Calculated properties

1. SrMg5In7 (Imm2): r2SCAN EFG Vzz (Sr) -1.17 ×10²¹ V/m², η of the EFG at Sr 0.80, Sr quadrupolar coupling magnitude 8.64 MHz, highest nuclear quadrupole resonance frequency of strontium 1.36 MHz
2. Pb2Cs2Se3 (C2/c, No. 15): r2SCAN+rVV10 EFG Vzz (Cs) 4.81 ×10²¹ V/m², η of the EFG at Cs 0.53, Cs quadrupolar coupling magnitude 0.399 MHz, highest nuclear quadrupole resonance frequency of cesium 0.083 MHz, EFG Vzz (Pb) -21.4 ×10²¹ V/m², η of the EFG at Pb 0.28
3. NpLaN3 (Imma, No. 74): r2SCAN EFG Vzz (La) -11.0 ×10²¹ V/m², η of the EFG at La 0.71, La quadrupolar coupling magnitude 54.7 MHz, highest nuclear quadrupole resonance frequency of lanthanum 11.1 MHz
4. BiAgCa (P6_3mc, No. 186): r2SCAN+rVV10 EFG Vzz (Bi) 2.91 ×10²¹ V/m², η of the EFG at Bi 0.00, Bi quadrupolar coupling magnitude 29.7 MHz, highest nuclear quadrupole resonance frequency of bismuth 4.96 MHz